Calculated properties

Q: What does DFT (r2SCAN) give for an In atom (bonded to 6 O at 2.06 to 2.34 Å) in a-InGaZnO4 at a low density of 5.24 g/cm³ (non-defective cell, melt-quench realization 8) (remark: such values missed their lab check, which had only other elements; a learned potential made the glass)?
A: The nuclear quadrupole interaction constant C_Q(¹¹⁵In) is -213 MHz and the quadrupole asymmetry parameter η is 0.76.